DFT results

PBEsol+SOC predicts that the (001) surface of TlMnCl3 (Pnma) (7.2 Å film) (remark: doubtful: it includes the strain energy of another functional's geometry) has a surface energy σ of 0.11 J m-2.
r2SCAN meta-GGA gives a (11-20) slab of La2SbSe (R-3m) (film 11.1 angstroms in thickness) a surface energy σ of 0.96 J m-2.
HSE06 hybrid DFT gives a (100) slab of AlIn2NP2 (Imm2) (film 9.4 angstroms in thickness) a surface energy σ of 0.51 J m-2.
PET-MAD-S 1.6+D3(BJ) (machine-learned potential) gives a (010) slab of Al2Ba3Ge4 (C2/m) (film 4.3 angstroms in thickness) a surface energy σ of 0.90 J m-2.
HSE06 hybrid DFT gives a (010) slab of Pd2Y7S2 (Imm2) (film 14.9 angstroms in thickness) (remark: doubtful: it includes the strain energy of another functional's geometry) a surface energy σ of 1.41 J m-2.
HSE06 hybrid DFT predicts that a (110) slab of Ag5Pt3 (P4/mmm) (film 7.9 angstroms in thickness) (remark: doubtful: it includes the strain energy of another functional's geometry) has a surface energy σ of 1.16 J m-2.
HSE12s gives a (110) slab of Mo3Nb (Fm-3m) (film 6.7 angstroms in thickness) (remark: doubtful: it includes the strain energy of another functional's geometry) a surface energy σ of 3.33 J m-2.
DFT (PBEsol) gives a (11-20) slab of ordered Hf1.5Zr0.5BiP (P3m1) (film 5.7 angstroms in thickness) a surface energy σ of 1.61 J m-2.
DFT (PBEsol) predicts that a (100) slab of IrFe7 (I4/mmm) (film 8.0 angstroms in thickness) has a surface energy σ of 2.80 J m-2.
HSE06 hybrid DFT gives a (10-10) slab of La2CaTe3 (P-3m1) (film 15.5 angstroms in thickness) (remark: doubtful: it includes the strain energy of another functional's geometry) a surface energy σ of 0.91 J m-2.
N12 gives a (11-20) slab of ordered ZnS0.4Se0.2Te0.4 (R3m) (film 6.0 angstroms in thickness) (remark: doubtful: it includes the strain energy of another functional's geometry) a surface energy σ of 0.20 J m-2.
PET-MAD-S 1.6 (machine-learned potential) predicts that a (100) slab of ordered Mg0.5Hg0.5Te (Pmn2_1) (film 9.2 angstroms in thickness) has a surface energy σ of 0.29 J m-2.
DFT-LDA gives the (100) surface of orthorhombic LaYO3 (Pnma) (12.1 Å film) (remark: doubtful: it includes the strain energy of another functional's geometry) a surface energy σ of 1.16 J m-2.
r2SCAN+rVV10 predicts that a (10-11) slab of In2Ti2N (R-3m) (film 10.8 angstroms in thickness) (remark: doubtful: it includes the strain energy of another functional's geometry) has a surface energy σ of 1.92 J m-2.
HSE06 hybrid DFT gives a (100) slab of Rh2Ti (Cmmm) (film 7.6 angstroms in thickness) (remark: doubtful: it includes the strain energy of another functional's geometry) a surface energy σ of 2.56 J m-2.
HSE06 hybrid DFT gives a (100) slab of Pd3Pt2Fe4 (C2/m) (film 8.0 angstroms in thickness) (remark: doubtful: it includes the strain energy of another functional's geometry) a surface energy σ of 1.83 J m-2.